Computed values

Calculations on Mo(NMe2)4 adsorbed on bare Cu(111) (coverage 0.67 per nm², intact) with rev-vdW-DF2 yield a shortest Mo_ads–Cu_surf bond distance of 2.71 Å.